{"formula": "ordered TaW1.5Mo0.5", "sg": "Cmmm, orthorhombic", "xc": "r²SCAN", "electron occupation of the 5d subshell per tantalum atom": 4.0, "Ta 5d-band center vs. EF (occupied states) [eV]": -2.35, "electron occupation of the 5d subshell per tungsten atom": 4.9, "W 5d-band center vs. EF (occupied states) [eV]": -2.36, "electron occupation of the 4d subshell per molybdenum atom": 5.2, "Mo 4d-band center vs. EF (occupied states) [eV]": -2.63}